Computed values

Task: estimate the harmonic transition-state theory on RPBE//rev-vdW-DF2 result for the reaction cyclo[C(C(C)(CH3))CHCHC(CH)CHCH]* + O* → cyclo[C(C(C)(CH3))CHCHC(C)CHCH]* + OH* on Ru(10-11).
Answer: common logarithm of the rate constant of the forward reaction in s⁻¹ per site, at 200 °C and unit coverages 0.2, common logarithm of the rate constant of the forward reaction in s⁻¹ per site, at 300 °C and unit coverages 2.4, common logarithm of the rate constant of the forward reaction in s⁻¹ per site, at 400 °C and unit coverages 4.0 and lg(k_rev/s⁻¹) at 300 °C, site-normalised, unit coverages 5.4